With r2SCAN meta-GGA, we obtain for an In atom (bonded to 6 O; 2.59 Å from the defect) at an O vacancy holding two H (charge +2; as one H on metal and a hydroxyl; the missing O was bonded to 2 In and 1 Ga; nearest metals Ga at 1.7 Å, In at 2.1 Å, Zn at 3.2 Å, In at 3.3 Å and Zn at 3.4 Å) in amorphous In-Ga-Zn-O (In:Ga:Zn = 5:1:6) (remark: such values missed their lab check, which had only other elements; a learned potential made the glass) a C_Q (e²qQ/h) of ¹¹⁵In of -173 MHz and an EFG asymmetry parameter η of 0.42.
With r2SCAN meta-GGA, we obtain for an In atom (bonded to 6 O at 2.09 to 2.28 Å) in low-density a-InGaZnO4 (ρ = 5.24 g/cm³) (defect-free, quenched sample 6) (remark: such values missed their lab check, which had only other elements; a learned potential made the glass) a C_Q (e²qQ/h) of ¹¹⁵In of -192 MHz and an EFG asymmetry parameter η of 0.64.
Calculations on an In atom (bonded to 5 O; 3.98 Å from the defect) at interstitial H (charge +1; as a hydroxyl; nearest metals Ga at 2.4 Å, In at 2.6 Å, In at 2.6 Å, In at 2.9 Å and In at 3.2 Å) in amorphous In-Ga oxide (In:Ga = 1:1) with HSE06 on r2SCAN geometries (remark: such values missed their lab check, which had only other elements; a learned potential made the glass) yield a C_Q (e²qQ/h) of ¹¹⁵In of 276 MHz.
Calculations on an In atom (neighbours O at 2.06, 2.11, 2.14 and 2.17 Å; H at 1.88 Å; nearest metal In at 3.17 Å; 1.88 Å from the defect) at an O vacancy holding two H (charge +2; as one H on metal and a hydroxyl; the missing O was bonded to 4 In; nearest metals In at 2.1 Å, In at 2.5 Å, In at 2.8 Å, In at 2.9 Å and In at 3.5 Å) in non-crystalline In2O3 with HSE06 on r2SCAN geometries (remark: such values missed their lab check, which had only other elements; a learned potential made the glass) yield a C_Q (e²qQ/h) of ¹¹⁵In of 282 MHz and an EFG asymmetry parameter η of 0.75.
With LAK on r2SCAN geometries, we obtain for an In atom (bonded to 6 O; 3.46 Å from the defect) at an O vacancy holding one H (charge -1; as H on metal; the missing O was bonded to 3 In and 1 Ga; nearest metals Ga at 1.7 Å, In at 2.4 Å, In at 2.6 Å, In at 2.9 Å and In at 3.4 Å) in amorphous In-Ga-Zn-O (In:Ga:Zn = 3:1:1) (remark: such values missed their lab check, which had only other elements; a learned potential made the glass; it may ionize in a larger cell; metals trap two of the electrons, and in HSE06 such forms are almost never as stable as charge +1; includes a lasting rearrangement of the glass) a C_Q (e²qQ/h) of ¹¹⁵In of 188 MHz.
Calculations on an In atom (bonded to 5 O; 3.99 Å from the defect) at an O vacancy (charge +2; the missing O was bonded to 2 In and 2 Zn; nearest metals Zn at 1.9 Å, In at 2.2 Å, In at 2.3 Å, Zn at 2.5 Å and In at 3.6 Å) in amorphous In-Ga-Zn oxide (In:Ga:Zn = 3:1:2) with r2SCAN meta-GGA (remark: such values missed their lab check, which had only other elements; a learned potential made the glass) yield a C_Q (e²qQ/h) of ¹¹⁵In of -169 MHz and an EFG asymmetry parameter η of 0.62.
With r2SCAN meta-GGA, we obtain for an In atom (bonded to 5 O; to 4 O without the defect; 3.97 Å from the defect) at an O vacancy (charge +2; the missing O was bonded to 2 In and 2 Ga; nearest metals Ga at 2.2 Å, In at 2.3 Å, In at 2.5 Å, Ga at 2.8 Å and Zn at 3.3 Å) in amorphous In-Ga-Zn-O (In:Ga:Zn = 4:1:1) (remark: such values missed their lab check, which had only other elements; a learned potential made the glass; includes a lasting rearrangement of the glass) a C_Q (e²qQ/h) of ¹¹⁵In of -370 MHz and an EFG asymmetry parameter η of 0.43.
With LAK on r2SCAN geometries, we obtain for an In atom (bonded to 5 O; to 6 O without the defect; 3.88 Å from the defect) at an O vacancy holding two H (charge 0; as two H on metals; the missing O was bonded to 1 In and 2 Ga; nearest metals Ga at 1.8 Å, In at 2.2 Å, Ga at 2.5 Å, Ga at 2.9 Å and Ga at 3.5 Å) in amorphous In-Ga oxide (In:Ga = 3:1) (remark: such values missed their lab check, which had only other elements; a learned potential made the glass) a C_Q (e²qQ/h) of ¹¹⁵In of 197 MHz.
With LAK on r2SCAN geometries, we obtain for an In atom (bonded to 6 O at 2.09 to 2.60 Å) in amorphous In-Ga-Zn oxide (In:Ga:Zn = 2:1:1) (defect-free, quenched sample 7) (remark: such values missed their lab check, which had only other elements; a learned potential made the glass) a C_Q (e²qQ/h) of ¹¹⁵In of -206 MHz.
With HSE06 on r2SCAN geometries, we obtain for an In atom (bonded to 5 O at 2.08 to 2.22 Å) in amorphous indium zinc oxide with an atomic In:Zn ratio of 1:1 (defect-free, quenched sample 4) (remark: such values missed their lab check, which had only other elements; a learned potential made the glass) a C_Q (e²qQ/h) of ¹¹⁵In of 378 MHz.
With r2SCAN meta-GGA, we obtain for an In atom (bonded to 5 O; to 6 O without the defect; 2.30 Å from the defect) at an O vacancy (charge 0; the missing O was bonded to 4 In; nearest metals In at 1.9 Å, In at 2.1 Å, In at 2.3 Å, In at 2.3 Å and In at 3.4 Å) in amorphous In-Ga-Zn-O (In:Ga:Zn = 10:1:1) (remark: such values missed their lab check, which had only other elements; a learned potential made the glass) a C_Q (e²qQ/h) of ¹¹⁵In of 280 MHz and an EFG asymmetry parameter η of 0.73.
Calculations on an In atom (bonded to 5 O and 1 H; to 6 O without the defect; 2.05 Å from the defect) at an O vacancy holding one H (charge +1; as H on metal; the missing O was bonded to 3 In and 1 Zn; nearest metals In at 2.0 Å, In at 2.4 Å, In at 2.5 Å, Zn at 2.9 Å and In at 3.4 Å) in amorphous In-Ga-Zn-O (In:Ga:Zn = 5:1:3) with LAK on r2SCAN geometries (remark: such values missed their lab check, which had only other elements; a learned potential made the glass; the structure isn't a minimum in HSE06) yield a C_Q (e²qQ/h) of ¹¹⁵In of 156 MHz.